Calculated properties

[r2SCAN meta-GGA] monoclinic SrP2 (strontium phosphide) (P21/c), (010) face: surface energy σ = 0.60 J m⁻²